Task: estimate the AM05 result for Al substituting for B in GaBNP (space group Pmc21) (1 in 8) (remark: doubtful: it includes the strain energy of another functional's geometry).
Answer: ΔE$_{sub}$ -0.60 eV

Q: What does BLYP give for Al substituting for Si in AuAg2SiSe4 (space group I-42m) (1 in 4) (remark: doubtful: it includes the strain energy of another functional's geometry)?
A: The ΔE$_{sub}$ is -1.29 eV.

Task: estimate the MACE-MPA-0 (machine-learned potential) result for lithium on the silver site (site 2 of 4) in Ag$_{4}$Al$_{7}$ (space group P1) (1 out of 12) (remark: doubtful).
Answer: ΔE$_{sub}$ -0.51 eV

Task: estimate the PET-OMat-S (machine-learned potential) result for Hg substituting for Cd (site 2 of 3) in Cd3Zn2S3Te2 (space group Cm) (1 in 9).
Answer: ΔE$_{sub}$ 0.93 eV

Task: estimate the HSE result for sodium on the gallium site in chalcopyrite CuGaS$_{2}$ (1 out of 8) (remark: doubtful: it includes the strain energy of another functional's geometry).
Answer: ΔE$_{sub}$ 2.30 eV

Task: estimate the HSE result for As substituting for Ge in Ca3PdAl3Ge2 (space group P31m) (1 in 6).
Answer: ΔE$_{sub}$ -1.20 eV

Task: estimate the r²SCAN+rVV10 result for vanadium on the niobium site (site 2 of 5) in Nb$_{14}$MoIn (space group P4/mmm) (1 out of 28).
Answer: ΔE$_{sub}$ 0.40 eV

Task: estimate the PET-OMAD-S (machine-learned potential) result for selenium on the phosphorus site (site 3 of 6) in In$_{3}$Ga$_{4}$P$_{6}$As (space group Imm2) (1 out of 12).
Answer: ΔE$_{sub}$ -0.05 eV

Task: estimate the PET-OMat-S (machine-learned potential) result for gallium on the aluminum site in IrCuAl$_{2}$ (space group Fm-3m) (1 out of 16).
Answer: ΔE$_{sub}$ 0.86 eV

Q: What does r²SCAN+D3(BJ) give for In substituting for Cd (site 1 of 2) in Cd2Zn2Se3Te (space group R3m) (1 in 8) (remark: doubtful: it includes the strain energy of another functional's geometry)?
A: The ΔE$_{sub}$ is 1.03 eV.

Q: What does r²SCAN give for B substituting for Ge in Ag2GeS3 (space group Cmc21) (1 in 6)?
A: The ΔE$_{sub}$ is 0.61 eV.

Q: What does GGA-PBEsol give for indium on the aluminum site (4-fold site) in Sr$_{2}$Pt$_{4}$CuAl$_{3}$ (space group P-4m2) (1 out of 12)?
A: The ΔE$_{sub}$ is 0.57 eV.

Task: estimate the HSE result for cadmium on the gold site in Co$_{2}$AuSi$_{4}$ (space group R-3m) (1 out of 4) (remark: doubtful: it includes the strain energy of another functional's geometry).
Answer: ΔE$_{sub}$ 0.16 eV

Q: What does WC give for hafnium on the titanium site in TiMnCu$_{4}$Ga$_{2}$ (space group P4/mmm) (1 out of 4) (remark: doubtful: it includes the strain energy of another functional's geometry)?
A: The ΔE$_{sub}$ is 0.03 eV.

Q: What does LDA give for selenium on the oxygen site in BaBi$_{2}$O$_{6}$ (space group P-31m) (1 out of 18) (remark: doubtful: it includes the strain energy of another functional's geometry)?
A: The ΔE$_{sub}$ is 2.09 eV.

Q: What does r²SCAN give for germanium on the gallium site (site 1 of 3) in Ca$_{4}$MgGa$_{3}$ (space group P4/mmm) (1 out of 12)?
A: The ΔE$_{sub}$ is -0.31 eV.

Q: What does vdW-DF give for Pb substituting for Bi in Ca2BiSbO6 (space group R3) (1 in 4) (remark: doubtful: it includes the strain energy of another functional's geometry)?
A: The ΔE$_{sub}$ is 0.82 eV.

Task: estimate the mBEEF result for bismuth on the sulfur site (next to 4 Ag and 2 Y) in CaYAgS$_{3}$ (space group C2/m) (1 out of 18) (remark: doubtful: it includes the strain energy of another functional's geometry).
Answer: ΔE$_{sub}$ 2.79 eV

Task: estimate the GGA-PBEsol result for selenium on the sulfur site in Ti$_{3}$AgS$_{6}$ (space group P-31c) (1 out of 24).
Answer: ΔE$_{sub}$ 0.40 eV

Task: estimate the GGA-PBEsol result for La substituting for Ti in rock-salt TiC (space group Fm-3m) (1 in 16).
Answer: ΔE$_{sub}$ 6.80 eV

Q: What does GGA-PBEsol give for Zn substituting for Ga in InGaAl2O6 (space group R3m) (1 in 4)?
A: The ΔE$_{sub}$ is 2.83 eV.

Q: What does PET-OMat-S (machine-learned potential) give for silicon on the selenium site in 1T-VSe$_{2}$ (space group P-3m1) (1 out of 18) (remark: doubtful: it includes the strain energy of another functional's geometry)?
A: The ΔE$_{sub}$ is 2.30 eV.

Q: What does GGA-PBEsol give for antimony on the titanium site in Tl$_{3}$TiOF$_{5}$ (space group P1) (1 out of 4) (remark: doubtful: two programs disagree under PBEsol)?
A: The ΔE$_{sub}$ is 6.64 eV.

Q: What does HSE06+D3(BJ) give for rubidium on the barium site in BaSbSe$_{2}$F (space group P2$_{1}$/c) (1 out of 8) (remark: doubtful: it includes the strain energy of another functional's geometry)?
A: The ΔE$_{sub}$ is 4.42 eV.